First-principles data

* ordinary Si–Si bond with additional S in the vicinity of the interface of SiO2 with (001) silicon (model 2), 1.9 Å deep in Si, measured from interface 1: DFT-r2SCAN (remark: one site in one model; one charge is only metastable; the passivant doesn't stay bonded at the defect; the defect moves or rebonds away from this site; the same calculation in HSE06 missed its lab check) transition level above valence band of Si (+2/0) -0.64 eV, transition level above valence band of Si (+1/0) -0.88 eV